HSE06 run on Ca3Ag7Zn2 (#12), neutral silver on the calcium site (20-fold site), 36-atom cell finished: average DOS within approximately ±0.4 eV of the Fermi level = 0.384 states/eV per atom
MACE-MPA-0+D3(BJ) (machine-learned potential) run on InAl7P5As3 (#8), neutral missing arsenic atom (site 2 of 3), 32-atom cell, from the pure elements finished: E_f = 2.7 eV
r2SCAN run on IrCu2 (#164), cobalt-for-copper substitution, 1 in 18 finished: average DOS within approximately ±0.4 eV of the Fermi level = 0.668 states/eV per atom, spin polarization near EF = -5.73 %, net spin magnetization integrated over the cell = 2.365 Bohr magnetons, maximum site-projected spin moment = 1.977 Bohr magnetons
PBEsol run on Sr4SbBr5(010) slab (#12), 6.9 Å film finished: EA = 2.9 eV
r2SCAN run on MgAu3Zn4 (C2/m), (010) surface, 7.3 Å film (remark: doubtful) finished: average DOS within approximately ±0.2 eV of the Fermi level = 0.307 states/eV per atom
HSE06 run on CrOF3 (#76) finished: calculated maximum gap around the Fermi energy = 4.100 eV, calculated ε(lowest unoccupied) − ε(highest occupied) = 4.100 eV, maximum site-projected spin moment = 0.939 Bohr magnetons
HSE06 run on LaPd8In2(010) slab (#2), 6.2 Å film finished: calculated energy band gap = 0.0 eV
sX-LDA run on RhSbS(001) slab (#198), 12.0 Å film finished: ionization potential (IP) = 5.4 eV
HSE06 run on SrCa6Mg2 (#123), yttrium-for-calcium substitution (site 2 of 3), 1 in 24 finished: average DOS within approximately ±0.4 eV of the Fermi level = 0.884 states/eV per atom
r2SCAN run on Mg4Pd3 (R-3), neutral Pd vacancy, 28-atom cell finished: mean outward NN displacement Δr around the defect = 0.004 Å, maximum host-atom displacement Δr_max = 0.191 Å
r²SCAN+rVV10 run on Li9NS3 (#221), cadmium-for-lithium substitution (8-fold site), 1 in 36 finished: net spin magnetization integrated over the cell = 1 Bohr magnetons, maximum site-projected spin moment = 0.103 Bohr magnetons
PBEsol run on Ta2MoPd(110) slab (#123), 6.9 Å film finished: WF = 4.7 eV